Computed values

## sapphire (Al2O3), substitutional vanadium impurity at the aluminum site, charge -1, spin 3/2, about C3 symmetry, nucleus: V with 6 O at 2.03 to 2.08 Å, part of the defect and with the most spin
PBEsol on HSE06 geometries results
remark: transition-metal guests' couplings missed their lab check; the orbital term is left out, and may be large
isotropic hyperfine constant a_iso of vanadium-51: -116 MHz
dipolar ⁵¹V hyperfine coupling T (A∥ = a_iso + 2T): 1.00 MHz

## 4H-SiC, pair made of a substitutional beryllium impurity at the silicon site and a substitutional vanadium impurity at the silicon site, 4H polytype, charge 0, spin 1/2, on the hexagonal site of Si and the quasi-cubic site of Si, about C1 symmetry, nucleus: V with 4 C at 1.85 to 1.97 Å, part of the defect, 4.45 Å from the atom with the most spin
DD-PBE0 on HSE06 geometries results
remark: transition-metal guests' couplings missed their lab check
isotropic hyperfine constant a_iso of vanadium-51: -0.18 MHz
dipolar ⁵¹V hyperfine coupling T (A∥ = a_iso + 2T): 1.74 MHz